First-principles data

| formula | space group | functional | remark | result |
|---|---|---|---|---|
| rhombohedral InSc$_{4}$Y$_{2}$N$_{7}$ | #160 | LDA | doubtful: it includes the strain energy of another functional's geometry | formation enthalpy -1.9 eV/atom |
| cubic SnCoCuAg | #216 | PET-OMat-S (machine-learned potential) | without LO-TO splitting | highest phonon wavenumber at q = 0 (without LO–TO splitting) 174 cm^-1 |